Calculations on HCOOH(a) → COOH(a) + H(a) on Ru(10-15) precovered with 2.2 trimethylenemethane/nm² (1.35 nm² cell, tmm: trimethylenemethane) with rev-vdW-DF2 (remark: not checked against measurements; the layer rearranges into a lower form than its reference; an adsorbed state may be short-lived; the layer has a lower arrangement that the search missed; the search may have missed a lower arrangement of the layer) yield a reaction energy at infinite separation of the adsorbed species of -0.49 eV.

With optB88-vdW//rev-vdW-DF2, we obtain for the decomposition of SiI3N(CH3)2* into SiI2N(CH3)2* and I* over the Mo/Si-terminated (110) facet of MoSi2 in its tetragonal phase (remark: not checked against measurements; an adsorbate has partly split) a reaction energy at infinite separation of the adsorbed species of -1.00 eV.

Calculations on the dissociation step CO(a) → C(a) + O(a) on Rh(211) with a pre-existing adlayer of 5.6 C atoms per nm² (supercell area of 1.07 nm²) with RPBE//rev-vdW-DF2 (remark: not checked against measurements; the surface itself rearranges; the layer has a lower arrangement that the search missed) yield a reaction energy at infinite separation of the adsorbed species of 1.69 eV.

Calculations on the reaction CH2N* → HCN* + H* on Al/Cu-terminated θ-CuAl2(101) with rev-vdW-DF2 (remark: not checked against measurements) yield a reaction energy at infinite separation of the adsorbed species of 0.42 eV.

With RPBE//rev-vdW-DF2, we obtain for cleavage of SiH2I2* into SiHI2* and H* on CsCl-structured RuSi(110) with Ru/Si termination and 7.2 preadsorbed Cl per nm² (supercell area of 0.97 nm²) (remark: not checked against measurements; the layer rearranges into a higher form than its reference, and a lower one may exist; an adsorbed state may be short-lived) a reaction energy at infinite separation of the adsorbed species of 0.54 eV.

With rev-vdW-DF2//r2SCAN+rVV10, we obtain for the reaction OMe* → H2C=O* + H* (ligand's decomposition on a metal; following MeOH → OMe* + H) on clean iridium (111) surface (1.02 nm² supercell) (remark: not checked against measurements) a reaction energy of 0.06 eV and an E_rxn to the product, at the best site located of -0.24 eV.

With RPBE//rev-vdW-DF2, we obtain for loss of a C atom from CH3C* to the Si/Ti-terminated Ti5Si3(0001) surface, leaving CH3* + C* (remark: not checked against measurements; the program warned about an electronic state; an adsorbed atom has sunk below the surface) a reaction energy at infinite separation of the adsorbed species of -2.43 eV.

Calculations on the etch step *ReO2 + *O → ReO3(g) (the Re is an adatom, and takes O from the terrace) on Re(0001) at a terrace loading of 3.8 O/nm² (1.05 nm² supercell) with RPBE//r2SCAN+rVV10 (remark: not checked against measurements; the open-shell product is less sure) yield a ΔE to the separated products of 3.52 eV, an E_des of the gaseous product of 3.08 eV and an E_des of the product from its lowest-energy adsorbed state found of 3.08 eV.

Calculations on the reaction ZrCpCl3* + H* → ZrCpCl2* + HCl* on Si-terminated ZrSi2(021) (axes c < a < b) with RPBE//rev-vdW-DF2 (remark: this method puts whole depositions too far uphill) yield a reaction energy at infinite separation of the adsorbed species of 1.03 eV.

With RPBE//r2SCAN+rVV10, we obtain for the reaction O-H* + O-Hf(OtBu)3* → (O)2Hf(OtBu)2* + tBuOH (later ligand exchange; following O-H* + Hf(OtBu)4 → O-Hf(OtBu)3* + tBuOH; the grafted Hf is bonded to two O of the surface) on hydroxylated HfO2 (monoclinic) (-111), 2.3 terminal + 2.3 bridging OH/nm^2 (1.31 nm² supercell) (remark: not checked against measurements; may be largely strain; other bonds change too) a reaction energy including product desorption of 0.57 eV and a product desorption energy of -0.55 eV.

Calculations on the surface reaction CH3CCH3_ads → CH3CCH2_ads + H_ads on NiSi(010) terminated by both Ni and Si atoms (axis convention b < a < c) with RPBE//rev-vdW-DF2 (remark: not checked against measurements) yield a reaction energy at infinite separation of the adsorbed species of 0.08 eV.

Calculations on the reaction Al(dmap)(CH3)* → Al(dmap)* + CH3* on Al/Cu-terminated η2-CuAl(001) (axes b < c < a) (dmap: 1-dimethylamino-2-propoxide) with optB88-vdW//rev-vdW-DF2 (remark: this method puts whole depositions too far uphill) yield a reaction energy at infinite separation of the adsorbed species of -0.04 eV.